Task: estimate the DFT-PBEsol result for AgBGe4N4 in P-43m.
Answer: wavenumber of the lowest-lying optical phonon at the Brillouin zone centre (negative if imaginary) -46.07 cm⁻¹, relative permittivity ε_r (electronic contribution, averaged over directions) 6.296, directionally averaged long-wavelength refractive index 2.509 and Δn (n_e − n_o) 0.000

Q: What does MACE-MPA-0+D3(BJ) (machine-learned potential) give for orthorhombic C13H9NSe in P212121 (4 GPa)?
A: The wavenumber of the lowest-lying optical phonon at the Brillouin zone centre (negative if imaginary) is 30.93 cm⁻¹.

Q: What does DFT-PBEsol give for orthorhombic HfV2N2 (hafnium vanadium nitride) in Immm?
A: The wavenumber of the lowest-lying optical phonon at the Brillouin zone centre (negative if imaginary) is 141.6 cm⁻¹.

Task: estimate the MACE-MPA-0 (machine-learned potential) result for rhombohedral Hf2PtNiGe2 (hafnium platinum nickel germanide) in R3m.
Answer: wavenumber of the lowest-lying optical phonon at the Brillouin zone centre (negative if imaginary) 78.49 cm⁻¹

Task: estimate the MACE-MPA-0 (machine-learned potential) result for tetragonal LaNb2Si2C in P4/mmm.
Answer: wavenumber of the lowest-lying optical phonon at the Brillouin zone centre (negative if imaginary) 80.60 cm⁻¹

Task: estimate the DFT (LDA) result for tetragonal Cs5AuO2Se in P4/mmm.
Answer: wavenumber of the lowest-lying optical phonon at the Brillouin zone centre (negative if imaginary) 18.51 cm⁻¹

Task: estimate the MACE-MPA-0 (machine-learned potential) result for orthorhombic intermetallic Co4Pd3Ru in Immm.
Answer: wavenumber of the lowest-lying optical phonon at the Brillouin zone centre (negative if imaginary) 91.99 cm⁻¹

Task: estimate the DFT (LDA) result for orthorhombic InAlSbAs in Pmm2.
Answer: wavenumber of the lowest-lying optical phonon at the Brillouin zone centre (negative if imaginary) 56.68 cm⁻¹

Task: estimate the PET-OMAD-S (machine-learned potential) result for tetragonal intermetallic Zr3Pd5 in P4/mmm.
Answer: wavenumber of the lowest-lying optical phonon at the Brillouin zone centre (negative if imaginary) 57.90 cm⁻¹

Task: estimate the PET-OMat-S (machine-learned potential) result for tetragonal Pb3Hg3S2Te4 in P4mm.
Answer: wavenumber of the lowest-lying optical phonon at the Brillouin zone centre (negative if imaginary) -89.52 cm⁻¹

Task: estimate the SevenNet-l3i5 (machine-learned potential) result for tetragonal UWN4 (uranium tungsten nitride) in P4/mmm.
Answer: wavenumber of the lowest-lying optical phonon at the Brillouin zone centre (negative if imaginary) -212.6 cm⁻¹

Task: estimate the PET-OMat-S (machine-learned potential) result for tetragonal intermetallic MnAu9Pt2 in P4/mmm.
Answer: wavenumber of the lowest-lying optical phonon at the Brillouin zone centre (negative if imaginary) 36.82 cm⁻¹

Task: estimate the DFT-PBEsol result for tetragonal CaLaRh4Ge4 (calcium lanthanum rhodium germanide) in P4/mmm.
Answer: wavenumber of the lowest-lying optical phonon at the Brillouin zone centre (negative if imaginary) 69.54 cm⁻¹

Task: estimate the PET-MAD-S 1.6 (machine-learned potential) result for monoclinic SrW2O6 (strontium tungsten oxide) in C2/m.
Answer: wavenumber of the lowest-lying optical phonon at the Brillouin zone centre (negative if imaginary) 83.74 cm⁻¹

Q: What does PET-MAD-S 1.6+D3(BJ) (machine-learned potential) give for triclinic C52H46O4 in P-1 (4 GPa)?
A: The wavenumber of the lowest-lying optical phonon at the Brillouin zone centre (negative if imaginary) is 40.71 cm⁻¹.

Q: What does SevenNet-0 (machine-learned potential) give for rhombohedral Hf3CrN4 (hafnium chromium nitride) in R-3m?
A: The wavenumber of the lowest-lying optical phonon at the Brillouin zone centre (negative if imaginary) is 58.01 cm⁻¹.

Q: What does PET-OMAD-S+D3(BJ) (machine-learned potential) give for monoclinic C5H4N2O2 in P21/m (1 GPa)?
A: The wavenumber of the lowest-lying optical phonon at the Brillouin zone centre (negative if imaginary) is 50.51 cm⁻¹.

Task: estimate the DFT-PBEsol result for 3R-copper indium oxide (-1.5% [1-100] uniaxial strain, lateral dimensions fixed).
Answer: wavenumber of the lowest-lying optical phonon at the Brillouin zone centre (negative if imaginary) 124.4 cm⁻¹

Q: What does PET-OMat-S (machine-learned potential) give for Sr2Ni4Mg3Zn3 in P6/mmm?
A: The wavenumber of the lowest-lying optical phonon at the Brillouin zone centre (negative if imaginary) is -27.88 cm⁻¹.

Q: What does DFT (r2SCAN) give for Cs2SnF6 in Fm-3m?
A: The wavenumber of the lowest-lying optical phonon at the Brillouin zone centre (negative if imaginary) is 53.52 cm⁻¹, the relative permittivity ε_r (electronic contribution, averaged over directions) is 2.038, the directionally averaged long-wavelength refractive index is 1.427 and the Δn (n_e − n_o) is 0.000.

Task: estimate the PET-MAD-S 1.6+D3(BJ) (machine-learned potential) result for triclinic C14H30Cl2N4O8 in P1 (2 GPa).
Answer: wavenumber of the lowest-lying optical phonon at the Brillouin zone centre (negative if imaginary) 38.08 cm⁻¹

Task: estimate the MACE-MPA-0 (machine-learned potential) result for monoclinic intermetallic PdCd2 in C2/m.
Answer: wavenumber of the lowest-lying optical phonon at the Brillouin zone centre (negative if imaginary) 55.22 cm⁻¹

Task: estimate the PET-OMAD-S (machine-learned potential) result for Cu2HgPbS3Se in Cm.
Answer: wavenumber of the lowest-lying optical phonon at the Brillouin zone centre (negative if imaginary) 42.68 cm⁻¹

Task: estimate the SevenNet-l3i5 (machine-learned potential) result for cubic La3Cu4Ge4 (lanthanum copper germanide) in I-43m.
Answer: wavenumber of the lowest-lying optical phonon at the Brillouin zone centre (negative if imaginary) 61.05 cm⁻¹

Task: estimate the PET-OMAD-S (machine-learned potential) result for AuGa2PSe2 in I-4m2.
Answer: wavenumber of the lowest-lying optical phonon at the Brillouin zone centre (negative if imaginary) 19.52 cm⁻¹

Task: estimate the optB88-vdW result for monoclinic CdTeSe2 in C2/m.
Answer: wavenumber of the lowest-lying optical phonon at the Brillouin zone centre (negative if imaginary) -34.80 cm⁻¹

Q: What does vdW-DF2 give for cubic NbFe2Si (niobium iron silicide) in Fm-3m?
A: The wavenumber of the lowest-lying optical phonon at the Brillouin zone centre (negative if imaginary) is 197.9 cm⁻¹, the optical reflectivity at a wavelength of 589 nm is 62.67 %, the n(589 nm) is 5.854, the absorption index k at 589 nm is 3.968, the n(193 nm) is 1.668 and the absorption index k at 193 nm is 2.125.

Task: estimate the PET-OMat-S (machine-learned potential) result for trigonal intermetallic PdNi6Co2In3 in P3m1.
Answer: wavenumber of the lowest-lying optical phonon at the Brillouin zone centre (negative if imaginary) 41.29 cm⁻¹

Q: What does PET-OMat-S (machine-learned potential) give for SrMnAgP in P4/nmm?
A: The wavenumber of the lowest-lying optical phonon at the Brillouin zone centre (negative if imaginary) is 31.29 cm⁻¹.

Q: What does PET-MAD-S 1.6 (machine-learned potential) give for tetragonal intermetallic Ag5Cu3 in P4/mmm?
A: The wavenumber of the lowest-lying optical phonon at the Brillouin zone centre (negative if imaginary) is 49.56 cm⁻¹.

Task: estimate the PET-MAD-S 1.6 (machine-learned potential) result for tetragonal Ca2Sr2SiGe in P-4m2.
Answer: wavenumber of the lowest-lying optical phonon at the Brillouin zone centre (negative if imaginary) 52.94 cm⁻¹

Q: What does DFT-PBEsol give for tetragonal CdGa2SiAs4 in I-42m?
A: The wavenumber of the lowest-lying optical phonon at the Brillouin zone centre (negative if imaginary) is 56.70 cm⁻¹.